First-principles data

Q: What does r2SCAN give for Sc₆ZnAlN₂ (Fm-3m)?
A: The energy of formation is -1.16 eV/atom.

Task: estimate the r2SCAN result for CoIrGe₂ (Pmn2₁).
Answer: energy of formation -0.19 eV/atom

Q: What does r2SCAN give for NaLi₂B₂O₄F (Amm2)?
A: The energy of formation is -2.58 eV/atom.

Q: What does HSE06 give for Li₂CaGe (Pmmn)?
A: The energy of formation is -0.49 eV/atom.

Q: What does r2SCAN give for Ag₂Zn₃ZrF₁₂ (P4/mmm)?
A: The energy of formation is -2.55 eV/atom.

Task: estimate the r2SCAN+rVV10 result for Eu₂H₃I (P-3m1).
Answer: energy of formation -1.03 eV/atom

Task: estimate the r2SCAN result for Li₇ONTe (Ima2).
Answer: energy of formation -1.08 eV/atom

Task: estimate the r2SCAN result for Ba₃Mn₂Fe₂O₈ (P-4).
Answer: energy of formation -2.25 eV/atom